Calculated properties

Calculations on holes in PdMgF$_{6}$ (R$\bar{3}$) with r2SCAN with spin–orbit coupling (remark: The holes are so heavy that they may hop rather than move in bands, which the calculation assumes) yield a Seebeck coefficient S at T = 300 K and doping concentration 1e+18 cm⁻³ of 784 uV/K, a Seebeck coefficient S at T = 300 K and doping concentration 1e+19 cm⁻³ of 586 uV/K, a Seebeck coefficient S at T = 300 K and doping concentration 1e+20 cm⁻³ of 388 uV/K and a Seebeck coefficient S at T = 300 K and doping concentration 1e+21 cm⁻³ of 194 uV/K.
Calculations on holes in ordered Hg$_{0.4}$Cd$_{0.4}$Zn$_{0.2}$Se (I$\bar{4}$m2) with HSE06 with spin–orbit coupling yield a Seebeck coefficient S at T = 300 K and doping concentration 1e+18 cm⁻³ of 444 uV/K, a Seebeck coefficient S at T = 300 K and doping concentration 1e+19 cm⁻³ of 261 uV/K, a Seebeck coefficient S at T = 300 K and doping concentration 1e+20 cm⁻³ of 124 uV/K and a Seebeck coefficient S at T = 300 K and doping concentration 1e+21 cm⁻³ of 38 uV/K.
Calculations on electrons in Ba2ZnB6O12 (P-1) with r2SCAN with spin–orbit coupling yield a Seebeck coefficient S at T = 300 K and doping concentration 1e+18 cm⁻³ of -438 uV/K, a Seebeck coefficient S at T = 300 K and doping concentration 1e+19 cm⁻³ of -245 uV/K, a Seebeck coefficient S at T = 300 K and doping concentration 1e+20 cm⁻³ of -87 uV/K and a Seebeck coefficient S at T = 300 K and doping concentration 1e+21 cm⁻³ of -15 uV/K.
With HSE06 with spin–orbit coupling, we obtain for holes in indium(III) oxide (Pbca) (remark: The holes are so heavy that they may hop rather than move in bands, which the calculation assumes) a Seebeck coefficient S at T = 300 K and doping concentration 1e+18 cm⁻³ of 825 uV/K, a Seebeck coefficient S at T = 300 K and doping concentration 1e+19 cm⁻³ of 627 uV/K, a Seebeck coefficient S at T = 300 K and doping concentration 1e+20 cm⁻³ of 429 uV/K and a Seebeck coefficient S at T = 300 K and doping concentration 1e+21 cm⁻³ of 233 uV/K.
Calculations on n-type conduction in CuP$_{10}$ (P$\bar{1}$) with HSE06 with spin–orbit coupling yield a Seebeck coefficient S at T = 300 K and doping concentration 1e+18 cm⁻³ of -542 uV/K, a Seebeck coefficient S at T = 300 K and doping concentration 1e+19 cm⁻³ of -345 uV/K, a Seebeck coefficient S at T = 300 K and doping concentration 1e+20 cm⁻³ of -159 uV/K and a Seebeck coefficient S at T = 300 K and doping concentration 1e+21 cm⁻³ of -31 uV/K.
Calculations on holes in Fe2P-type Pd$_{2}$Ge with r2SCAN with spin–orbit coupling (remark: The undoped crystal's own electrons and holes change the coefficient by 10 μV/K or more up to 10²¹ per cm³ at 300 K, up to 10²¹ at 600 K and up to 10²¹ at 900 K, and the second set's often at heavier doping and lower temperature too. Those values hang on the overlap, and on giving electrons and holes the same relaxation time. HSE06 gives these bands no gap) yield a Seebeck coefficient S at T = 300 K and doping concentration 1e+18 cm⁻³ of 3 uV/K, a Seebeck coefficient S at T = 300 K and doping concentration 1e+19 cm⁻³ of 3 uV/K, a Seebeck coefficient S at T = 300 K and doping concentration 1e+20 cm⁻³ of 3 uV/K and a Seebeck coefficient S at T = 300 K and doping concentration 1e+21 cm⁻³ of 3 uV/K.
With r2SCAN with spin–orbit coupling, we obtain for n-type conduction in Sb$_{4}$Se$_{3}$ (R$\bar{3}$m) (remark: The undoped crystal's own electrons and holes change the coefficient by 10 μV/K or more up to 10²⁰ per cm³ at 300 K, up to 10²⁰ at 600 K and up to 10²⁰ at 900 K, and the second set's often at heavier doping and lower temperature too. Those values, of which some even have their sign reversed, hang on the overlap, and on giving electrons and holes the same relaxation time. r2SCAN can close a real gap. HSE06 gives these bands no gap) a Seebeck coefficient S at T = 300 K and doping concentration 1e+18 cm⁻³ of 37 uV/K, a Seebeck coefficient S at T = 300 K and doping concentration 1e+19 cm⁻³ of 39 uV/K, a Seebeck coefficient S at T = 300 K and doping concentration 1e+20 cm⁻³ of 45 uV/K and a Seebeck coefficient S at T = 300 K and doping concentration 1e+21 cm⁻³ of -36 uV/K.
With r2SCAN with spin–orbit coupling, we obtain for holes in Cs$_{2}$TeOF$_{4}$ (Cmcm) (remark: The holes are so heavy that they may hop rather than move in bands, which the calculation assumes) a Seebeck coefficient S at T = 300 K and doping concentration 1e+18 cm⁻³ of 844 uV/K, a Seebeck coefficient S at T = 300 K and doping concentration 1e+19 cm⁻³ of 646 uV/K, a Seebeck coefficient S at T = 300 K and doping concentration 1e+20 cm⁻³ of 448 uV/K and a Seebeck coefficient S at T = 300 K and doping concentration 1e+21 cm⁻³ of 252 uV/K.
Calculations on holes in Pt$_{2}$NiSe$_{6}$ (C2/m) with r2SCAN with spin–orbit coupling (remark: The undoped crystal's own electrons and holes change the coefficient by 10 μV/K or more up to 10²⁰ per cm³ at 300 K, up to 10²⁰ at 600 K and up to 10²¹ at 900 K, and the second set's often at heavier doping and lower temperature too. Those values, of which some even have their sign reversed, hang on the overlap, and on giving electrons and holes the same relaxation time. r2SCAN can close a real gap. HSE06 gives these bands a gap of 0.11 eV) yield a Seebeck coefficient S at T = 300 K and doping concentration 1e+18 cm⁻³ of -63 uV/K, a Seebeck coefficient S at T = 300 K and doping concentration 1e+19 cm⁻³ of -60 uV/K, a Seebeck coefficient S at T = 300 K and doping concentration 1e+20 cm⁻³ of -30 uV/K and a Seebeck coefficient S at T = 300 K and doping concentration 1e+21 cm⁻³ of 27 uV/K.
Calculations on n-type conduction in AgY$_{2}$P$_{2}$O (C2/m) with HSE06 with spin–orbit coupling yield a Seebeck coefficient S at T = 300 K and doping concentration 1e+18 cm⁻³ of -452 uV/K, a Seebeck coefficient S at T = 300 K and doping concentration 1e+19 cm⁻³ of -262 uV/K, a Seebeck coefficient S at T = 300 K and doping concentration 1e+20 cm⁻³ of -98 uV/K and a Seebeck coefficient S at T = 300 K and doping concentration 1e+21 cm⁻³ of -17 uV/K.
With HSE06 with spin–orbit coupling, we obtain for n-type conduction in Ag$_{2}$GeTe$_{3}$ (Cc) a Seebeck coefficient S at T = 300 K and doping concentration 1e+18 cm⁻³ of -174 uV/K, a Seebeck coefficient S at T = 300 K and doping concentration 1e+19 cm⁻³ of -65 uV/K and a Seebeck coefficient S at T = 300 K and doping concentration 1e+20 cm⁻³ of -70 uV/K.
Calculations on n-type conduction in MoLa$_{6}$O$_{12}$ (R$\bar{3}$) with HSE06 with spin–orbit coupling (remark: The electrons are so heavy that they may hop rather than move in bands, which the calculation assumes) yield a Seebeck coefficient S at T = 300 K and doping concentration 1e+18 cm⁻³ of -753 uV/K, a Seebeck coefficient S at T = 300 K and doping concentration 1e+19 cm⁻³ of -554 uV/K, a Seebeck coefficient S at T = 300 K and doping concentration 1e+20 cm⁻³ of -355 uV/K and a Seebeck coefficient S at T = 300 K and doping concentration 1e+21 cm⁻³ of -149 uV/K.
Calculations on holes in PbZrO3 (Imma) with HSE06 with spin–orbit coupling yield a Seebeck coefficient S at T = 300 K and doping concentration 1e+18 cm⁻³ of 515 uV/K, a Seebeck coefficient S at T = 300 K and doping concentration 1e+19 cm⁻³ of 319 uV/K, a Seebeck coefficient S at T = 300 K and doping concentration 1e+20 cm⁻³ of 144 uV/K and a Seebeck coefficient S at T = 300 K and doping concentration 1e+21 cm⁻³ of 53 uV/K.
Calculations on n-type conduction in dithallium tritelluride (C2/c) with HSE06 with spin–orbit coupling yield a Seebeck coefficient S at T = 300 K and doping concentration 1e+18 cm⁻³ of -386 uV/K, a Seebeck coefficient S at T = 300 K and doping concentration 1e+19 cm⁻³ of -197 uV/K, a Seebeck coefficient S at T = 300 K and doping concentration 1e+20 cm⁻³ of -86 uV/K and a Seebeck coefficient S at T = 300 K and doping concentration 1e+21 cm⁻³ of -32 uV/K.
With r2SCAN with spin–orbit coupling, we obtain for holes in quartz-type boron phosphate (P3$_{1}$21) a Seebeck coefficient S at T = 300 K and doping concentration 1e+18 cm⁻³ of 760 uV/K, a Seebeck coefficient S at T = 300 K and doping concentration 1e+19 cm⁻³ of 562 uV/K, a Seebeck coefficient S at T = 300 K and doping concentration 1e+20 cm⁻³ of 366 uV/K and a Seebeck coefficient S at T = 300 K and doping concentration 1e+21 cm⁻³ of 184 uV/K.
With HSE06 with spin–orbit coupling, we obtain for n-type conduction in Mg$_{3}$Si$_{9}$B$_{36}$C (R3m) a Seebeck coefficient S at T = 300 K and doping concentration 1e+18 cm⁻³ of -483 uV/K, a Seebeck coefficient S at T = 300 K and doping concentration 1e+19 cm⁻³ of -288 uV/K, a Seebeck coefficient S at T = 300 K and doping concentration 1e+20 cm⁻³ of -116 uV/K and a Seebeck coefficient S at T = 300 K and doping concentration 1e+21 cm⁻³ of -29 uV/K.
Calculations on holes in ordered GaSb$_{0.25}$As$_{0.75}$ (P$\bar{4}$3m) with HSE06 with spin–orbit coupling yield a Seebeck coefficient S at T = 300 K and doping concentration 1e+18 cm⁻³ of 414 uV/K, a Seebeck coefficient S at T = 300 K and doping concentration 1e+19 cm⁻³ of 224 uV/K, a Seebeck coefficient S at T = 300 K and doping concentration 1e+20 cm⁻³ of 81 uV/K and a Seebeck coefficient S at T = 300 K and doping concentration 1e+21 cm⁻³ of 30 uV/K.
With HSE06 with spin–orbit coupling, we obtain for n-type conduction in Cd$_{2}$BaLi$_{2}$Ge$_{2}$ (R$\bar{3}$m) a Seebeck coefficient S at T = 300 K and doping concentration 1e+18 cm⁻³ of -13 uV/K, a Seebeck coefficient S at T = 300 K and doping concentration 1e+19 cm⁻³ of -13 uV/K, a Seebeck coefficient S at T = 300 K and doping concentration 1e+20 cm⁻³ of -13 uV/K and a Seebeck coefficient S at T = 300 K and doping concentration 1e+21 cm⁻³ of -7 uV/K.
With r2SCAN with spin–orbit coupling, we obtain for holes in MgAg$_{2}$GeSe$_{4}$ (I$\bar{4}$) (remark: The undoped crystal's own electrons and holes change the coefficient by 10 μV/K or more up to 10¹⁸ per cm³ at 900 K, and the second set's often at heavier doping and lower temperature too. Those values hang on the gap, and on giving electrons and holes the same relaxation time. r2SCAN usually makes a gap too narrow. HSE06 gives these bands a gap of 1.54 eV) a Seebeck coefficient S at T = 300 K and doping concentration 1e+18 cm⁻³ of 516 uV/K, a Seebeck coefficient S at T = 300 K and doping concentration 1e+19 cm⁻³ of 325 uV/K, a Seebeck coefficient S at T = 300 K and doping concentration 1e+20 cm⁻³ of 174 uV/K and a Seebeck coefficient S at T = 300 K and doping concentration 1e+21 cm⁻³ of 88 uV/K.
With HSE06 with spin–orbit coupling, we obtain for holes in AlTlO$_{2}$ (Fd$\bar{3}$m) a Seebeck coefficient S at T = 300 K and doping concentration 1e+18 cm⁻³ of 760 uV/K, a Seebeck coefficient S at T = 300 K and doping concentration 1e+19 cm⁻³ of 561 uV/K, a Seebeck coefficient S at T = 300 K and doping concentration 1e+20 cm⁻³ of 363 uV/K and a Seebeck coefficient S at T = 300 K and doping concentration 1e+21 cm⁻³ of 166 uV/K.
Calculations on holes in SrMgSn (Pnma) with r2SCAN with spin–orbit coupling (remark: The undoped crystal's own electrons and holes change the coefficient by 10 μV/K or more up to 10¹⁹ per cm³ at 300 K, up to 10²⁰ at 600 K and up to 10²⁰ at 900 K, and the second set's often at heavier doping and lower temperature too. Those values, of which some even have their sign reversed, hang on the overlap, and on giving electrons and holes the same relaxation time. r2SCAN can close a real gap. HSE06 gives these bands no gap) yield a Seebeck coefficient S at T = 300 K and doping concentration 1e+18 cm⁻³ of -25 uV/K, a Seebeck coefficient S at T = 300 K and doping concentration 1e+19 cm⁻³ of 14 uV/K, a Seebeck coefficient S at T = 300 K and doping concentration 1e+20 cm⁻³ of 66 uV/K and a Seebeck coefficient S at T = 300 K and doping concentration 1e+21 cm⁻³ of 25 uV/K.
Calculations on holes in copper indium telluride (I$\bar{4}$2d) with r2SCAN with spin–orbit coupling (remark: The undoped crystal's own electrons and holes change the coefficient by 10 μV/K or more up to 10¹⁸ per cm³ at 600 K and up to 10¹⁹ at 900 K, and the second set's often at heavier doping and lower temperature too. Those values, of which some even have their sign reversed, hang on the gap, and on giving electrons and holes the same relaxation time. r2SCAN usually makes a gap too narrow. HSE06 gives these bands a gap of 0.80 eV) yield a Seebeck coefficient S at T = 300 K and doping concentration 1e+18 cm⁻³ of 439 uV/K, a Seebeck coefficient S at T = 300 K and doping concentration 1e+19 cm⁻³ of 248 uV/K, a Seebeck coefficient S at T = 300 K and doping concentration 1e+20 cm⁻³ of 93 uV/K and a Seebeck coefficient S at T = 300 K and doping concentration 1e+21 cm⁻³ of 34 uV/K.
Calculations on holes in cesium uranyl bromide (P2$_{1}$/c) with r2SCAN with spin–orbit coupling (remark: The holes are so heavy that they may hop rather than move in bands, which the calculation assumes) yield a Seebeck coefficient S at T = 300 K and doping concentration 1e+18 cm⁻³ of 723 uV/K, a Seebeck coefficient S at T = 300 K and doping concentration 1e+19 cm⁻³ of 525 uV/K, a Seebeck coefficient S at T = 300 K and doping concentration 1e+20 cm⁻³ of 326 uV/K and a Seebeck coefficient S at T = 300 K and doping concentration 1e+21 cm⁻³ of 122 uV/K.
With r2SCAN with spin–orbit coupling, we obtain for holes in ZnGa2GeN4 (I-42m) a Seebeck coefficient S at T = 300 K and doping concentration 1e+18 cm⁻³ of 587 uV/K, a Seebeck coefficient S at T = 300 K and doping concentration 1e+19 cm⁻³ of 394 uV/K, a Seebeck coefficient S at T = 300 K and doping concentration 1e+20 cm⁻³ of 222 uV/K and a Seebeck coefficient S at T = 300 K and doping concentration 1e+21 cm⁻³ of 91 uV/K.